Calculated properties

r2SCAN+D3(BJ) predicts that CdHg3O4 (space group Pm) (+1% biaxial strain in the (010) plane) has a longest distance from O to its first shell of neighbours of 2.157 Å and a strain normal to the (010) plane of -1.187 %.
r²SCAN gives AgAlO2 (space group Pna21) a longest distance from O to its first shell of neighbours of 1.763 Å.
r2SCAN+D3(BJ) gives ordered TlOCl0.5I0.5 (space group No. 25) (+3.6% isotropic strain within the (001) plane) a longest distance from O to its first shell of neighbours of 2.397 Å and a strain normal to the (001) plane of -3.839 %.
GGA-PBEsol gives TeO2 (space group C2) (at 6 GPa) a longest distance from O to its first shell of neighbours of 2.002 Å and a change in volume of -11.60 %.
HSE06+D3 predicts that SeO2 (space group Pmc21) (+1% uniaxial strain along [010]) has a longest distance from O to its first shell of neighbours of 1.792 Å.
r²SCAN gives TiGeO4 (space group No. 65) a longest distance from O to its first shell of neighbours of 1.990 Å.
r2SCAN+rVV10 gives MoTlOCl4 (space group C2) (+0.75% biaxial strain in the (100) plane) a longest distance from O to its first shell of neighbours of 1.686 Å and a strain normal to the (100) plane of -0.800 %.
r2SCAN+D3(BJ) gives FeAs2O (space group No. 26) a longest distance from O to its first shell of neighbours of 1.927 Å.
r²SCAN predicts that YSc5WO12 (space group No. 1) (-1% isotropic strain within the (001) plane) has a longest distance from O to its first shell of neighbours of 2.305 Å and a strain normal to the (001) plane of 0.922 %.
r²SCAN predicts that HfSnO4 (space group No. 65) (+1% isotropic strain within the (001) plane) has a longest distance from O to its first shell of neighbours of 2.101 Å and a strain normal to the (001) plane of -0.624 %.
rVV10 gives IO2F (space group No. 9) (+2% isotropic strain within the (010) plane) a longest distance from O to its first shell of neighbours of 1.889 Å and a strain normal to the (010) plane of -1.535 %.
HSE predicts that fergusonite LuNbO4 (+1% isotropic strain within the (001) plane) has a longest distance from O to its first shell of neighbours of 1.900 Å and a strain normal to the (001) plane of -0.929 %.
HSE gives wolframite-type NiMoO4 (space group P2/c) (-1.2% uniaxial strain along [100]) (remark: not the ground state) a longest distance from O to its first shell of neighbours of 2.154 Å and a mean transverse strain of 0.370 %.
r²SCAN predicts that Ag4S3O3 (space group P1) has a longest distance from O to its first shell of neighbours of 2.101 Å.
r²SCAN gives ordered KTa0.5Nb0.5O3 (space group No. 44) (+1% isotropic strain within the (010) plane) a longest distance from O to its first shell of neighbours of 2.175 Å and a strain normal to the (010) plane of -0.488 %.
r²SCAN gives SrO2 (space group No. 63) (under uniaxial strain of -3% in the [100] direction) a longest distance from O to its first shell of neighbours of 1.498 Å and a mean transverse strain of 1.074 %.